Compound	Symmetry	Theory	Mean atomic volume [A^3/atom]
MgBa	No. 221	GGA-PBEsol	39.2